Mg4VO5 [R-3m], temperature: 300 by Boltzmann equation in PET-OMat, on a structure that the potential relaxed and DFT didn't -> relative contribution of four-phonon processes to the scattering of heat-carrying modes at room temperature, from the Boltzmann transport equation with a machine-learned potential 10.4 %, thermal-conductivity-weighted median phonon mean free path at room temperature from the BTE with a machine-learning interatomic potential 17.4 nm, κ_ph(300 K) along a from Boltzmann transport with a machine-learned force field 21.61 W/(m·K), bb component of the lattice thermal conductivity tensor at room temperature (BTE with MLIP force constants) 21.61 W/(m·K), c-axis lattice thermal conductivity at room temperature from the Boltzmann transport equation with a machine-learned potential 14.86 W/(m·K)
CaGd₂ThAs₄ [C2/c], temperature: 300 by Boltzmann equation in PET-OMat, on a structure that the potential relaxed and DFT didn't -> relative contribution of four-phonon processes to the scattering of heat-carrying modes at room temperature, from the Boltzmann transport equation with a machine-learned potential 6.2 %, thermal-conductivity-weighted median phonon mean free path at room temperature from the BTE with a machine-learning interatomic potential 60.7 nm, κ_ph(300 K) along a from Boltzmann transport with a machine-learned force field 5.17 W/(m·K), bb component of the lattice thermal conductivity tensor at room temperature (BTE with MLIP force constants) 5.20 W/(m·K), c-axis lattice thermal conductivity at room temperature from the Boltzmann transport equation with a machine-learned potential 6.60 W/(m·K)
Nb₄Ru₇ZnIn₄ [P4̄3m], temperature: 300 by Boltzmann equation in PET-MAD, on a structure that the potential relaxed and DFT didn't -> relative contribution of four-phonon processes to the scattering of heat-carrying modes at room temperature, from the Boltzmann transport equation with a machine-learned potential 4.2 %, thermal-conductivity-weighted median phonon mean free path at room temperature from the BTE with a machine-learning interatomic potential 29.7 nm, κ_ph(300 K) along a from Boltzmann transport with a machine-learned force field 5.91 W/(m·K), bb component of the lattice thermal conductivity tensor at room temperature (BTE with MLIP force constants) 5.91 W/(m·K), c-axis lattice thermal conductivity at room temperature from the Boltzmann transport equation with a machine-learned potential 5.91 W/(m·K)
K₁₀Ni₄CoO₁₀ [I4/m], temperature: 300 by Boltzmann equation in PET-OMat, on a structure that the potential relaxed and DFT didn't -> relative contribution of four-phonon processes to the scattering of heat-carrying modes at room temperature, from the Boltzmann transport equation with a machine-learned potential 18.8 %, thermal-conductivity-weighted median phonon mean free path at room temperature from the BTE with a machine-learning interatomic potential 7.5 nm, κ_ph(300 K) along a from Boltzmann transport with a machine-learned force field 1.55 W/(m·K), bb component of the lattice thermal conductivity tensor at room temperature (BTE with MLIP force constants) 1.55 W/(m·K), c-axis lattice thermal conductivity at room temperature from the Boltzmann transport equation with a machine-learned potential 2.35 W/(m·K)